DFT results

| Formula | Space group | Case | Functional | Remark | Cleavage energy [J/m2] |
|---|---|---|---|---|---|
| Hf₂S₅TaTe | Cm | 2D form, 2 layers | r2SCAN+D3(BJ) | - | 0.37 |
| S₂SnZn | Cm | 2D form, 2 layers | r2SCAN+D3(BJ)-ATM+SOC | - | 0.37 |
| BrSbTe | P3m1 | 2D form, 3 layers | r2SCAN+D3(BJ) | - | 0.39 |
| ScInSnF6 | P3 | sheet, 1 layer | r2SCAN+rVV10 | doubtful | 0.28 |
| HfS₆SnZr | R3 | 2D form, 3 layers | SevenNet-l3i5+D3(BJ) (machine-learned potential) | - | 0.38 |
| MgPSe3 | R-3 | sheet, 1 layer | r2SCAN+D3(BJ) | - | 0.28 |
| InS | R3̄m | 2D form, 2 layers | PET-MAD-S 1.6+D3(BJ) (machine-learned potential) | - | 0.32 |
| SbScSeTe₂ | C2/m | 2D form, 1 layer | HSE06+D3 | - | 0.22 |
| In₂S₅Zn₂ | R3m | 2D form, 1 layer | PET-OMAD-S+D3(BJ) (machine-learned potential) | - | 0.95 |
| Se₃Te₃TiZr₂ | Cm | 2D form, 2 layers | rVV10 | - | 0.43 |
| I₂Mg | P3m1 | 2D form, 1 layer | HSE06+D3 | - | 0.13 |
| I₂Mg₂Se | P3̄m1 | 2D form, 1 layer | optB86b-vdW | - | 0.27 |
| MoSTe | Imm2 | 2D form, 1 layer | rev-vdW-DF2 | - | 0.34 |
| Br₂SeSr₂ | R3̄m | 2D form, 1 layer | rVV10 | - | 0.22 |
| CdI₂ | R3̄m | 2D form, 1 layer | HSE06+D3 | - | 0.13 |
| NbS₅V | P2₁/m | 2D form, 1 layer | r2SCAN+D3(BJ) | - | 0.46 |
| Sr2ZnO2I2 | I4/mmm | sheet, 1 layer | MACE-MPA-0+D3(BJ) (machine-learned potential) | - | 0.34 |
| BrF₂GeTl | P2₁/m | 2D form, 2 layers | rVV10 | doubtful: differences from other cells or methods may come from unequal k-meshes, smearings or other settings | 0.38 |
| PSi | R3m | 2D form, 2 layers | HSE06+D3 | - | 0.22 |
| S₃SeSnZr | Pmn2₁ | 2D form, 2 layers | PET-OMat-S+D3(BJ) (machine-learned potential) | - | 0.37 |
| FeNb₂S₆ | C2/m | 2D form, 1 layer | r2SCAN+rVV10 | - | 0.35 |
| Co2NiTe6 | P-31m | sheet, 2 layers | DFT (LDA) | - | 0.62 |
| HfSSe₃Zr | Cm | 2D form, 3 layers | PET-MAD-S 1.6+D3(BJ) (machine-learned potential) | - | 0.35 |
| S₄SnTe | C2/m | 2D form, 3 layers | r2SCAN+D3(BJ) | - | 0.31 |
| Au₂F₈Sn | P1̄ | 2D form, 2 layers | rVV10 | - | 0.36 |
| Br₆Li₂Pd | P3̄1m | 2D form, 2 layers | vdW-DF2 | - | 0.21 |
| SnSiTe3 | P-31m | sheet, 2 layers | rVV10 | - | 0.42 |
| Pb₅Se₆Sn | Amm2 | 2D form, 1 layer | rev-vdW-DF2 | - | 0.45 |
| MoSe₄Ta | Cm | 2D form, 2 layers | r2SCAN+D3(BJ) | - | 0.49 |
| IrNi₃Se₈ | P3̄m1 | 2D form, 1 layer | rVV10 | - | 0.73 |
| C₃N₂H₄I | C2/m | 2D form, 1 layer | r2SCAN+D4 | - | 0.24 |
| SSb₂Te₂ | R3̄m | 2D form, 2 layers | DFT (LDA) | - | 0.28 |